Formula  Symmetry  Case  Functional  Remark  Result
B1 YN  -  +1.5% uniaxial strain along [001]  r²SCAN  without LO-TO splitting  ω_max(Γ) 217 cm⁻¹
TiPt2S3Se3  Cm  -2.25% biaxial strain in the (001) plane  r²SCAN+D3(BJ)  -  energy relative to the unstrained structure 11.38 meV atom⁻¹; average in-plane normal stress (+ tensile, − compressive) -4.046 GPa